A C-on-B substitution complexed with a Be-on-B substitution (C_{B}–Be_{B}) in h-boron nitride (at the measured lattice, charge -1, spin 1/2, about Cs symmetry, nucleus: Be with 3 N at 1.55 to 1.56 Å, part of the defect, 2.53 Å from the atom with the most spin) was studied in DD-PBE0 on HSE06 geometries, where its isotropic hyperfine coupling constant for ⁹Be equals -0.15 MHz, its axial component b of the beryllium-9 hyperfine tensor (A∥ = A_iso + 2b) equals -0.23 MHz, its ⁹Be quadrupole coupling constant equals 2.38 MHz and its integrated spin magnetization in the atom's Voronoi volume equals 0.012 electrons.
Be on Ga's site next to S on O's site in β-Ga2O3 [C2/m] (charge 0, spin 1/2, on the Ga site with 4 O at a mean 1.84 Å and the O site with 3 Ga at a mean 1.91 Å, about Cs symmetry, nucleus: Be with 3 O at 1.61 to 1.62 Å and 1 S at 2.17 Å, part of the defect, 2.17 Å from the atom with the most spin) was studied in DD-PBE0 on HSE06 geometries (remark: this charge is never the stable one), where its isotropic hyperfine coupling constant for ⁹Be equals 1.69 MHz, its axial component b of the beryllium-9 hyperfine tensor (A∥ = A_iso + 2b) equals -0.65 MHz, its ⁹Be quadrupole coupling constant equals 1.42 MHz and its integrated spin magnetization in the atom's Voronoi volume equals 0.006 electrons.
Be on Si's site next to P on Si's site in 4H-SiC [P63mc] (4H polytype, charge 0, spin 1/2, on the hexagonal site of Si and the quasi-cubic site of Si, about C1 symmetry, nucleus: Be with 3 C at 1.81 to 1.87 Å, part of the defect, 2.28 Å from the atom with the most spin) was studied in PBEsol on HSE06 geometries, where its isotropic hyperfine coupling constant for ⁹Be equals 0.05 MHz, its axial component b of the beryllium-9 hyperfine tensor (A∥ = A_iso + 2b) equals -1.13 MHz, its ⁹Be quadrupole coupling constant equals 1.44 MHz and its integrated spin magnetization in the atom's Voronoi volume equals 0.052 electrons.